DFT results

Calculations on the reaction HfCp(NMe2)3 → Hf(C5H5)(NMe2)2* + NMe2* (HfCp(NMe2)3 = (cyclopentadienyl)tris(dimethylamido)hafnium) at a full inhibitor layer of benzenethiol (bound by PhSH → C6H5* + S* + ½ H2; 2.0 per nm²) on clean W(110) surface (1.48 nm² supercell, gas pressure 10 Pa) with transition-state theory on r2SCAN+rVV10 (remark: not checked against measurements; the inhibitors move aside, over an unknown barrier; with estimated vibrations) yield a log10 of the prefactor of the reaction from the adsorbed state in s⁻¹ at 250 °C of 8.2 and a decadic logarithm of the rate coefficient in s⁻¹ for reaction out of the adsorbed state at 250 °C of -15.1.